Simulation summary

compound & system & method & remark & result \\
\hline
clean Cu(100) & reaction Hf(NEtMe)4 → C12H31HfN4* + H* (by C-H scission; Hf(NEtMe)4 = tetrakis(ethylmethylamido)hafnium), 1.01 nm² cell, gas at 10 Pa & transition-state theory on r²SCAN+rVV10 & this method missed its lab check on sticking probabilities; crowded by its periodic images & Arrhenius parameter E$_a$ for the rate constant from the adsorbed state at 250 °C 0.83 eV; log10 of the frequency factor for reaction of the adsorbed molecule in s⁻¹ at 250 °C 13.6; log10 of the rate constant from the adsorbed state in s⁻¹ at 250 °C 5.6; base-10 logarithm of the reverse rate coefficient in s⁻¹ at 250 °C 5.4 \\
a-HfO$_2$ (6.7 OH/nm²) & reaction O-H* + Hf(OiPr)4 → O-Hf(OiPr)3* + iPrOH (Hf(OiPr)4 = tetraisopropoxohafnium) at a full inhibitor layer of (dimethylamino)trimethylsilane (bound by SiMe3(NMe2) + H* → SiC3H9* + C2H7N; 2.5 per nm²), 1.19 nm² cell, gas at 10 Pa & transition-state theory on optB88-vdW//r²SCAN+rVV10 & not checked against measurements; a surface atom is drawn up, over an unknown barrier; from a constrained structure, not a true saddle; one patch of a glass that a learned potential made; the top may be a constrained point on the way into the layer; with estimated vibrations & base-10 logarithm of the reverse rate coefficient in s⁻¹ at 250 °C 10.4; lg of the reactive collision probability at the surface at 250 °C -6.4 \\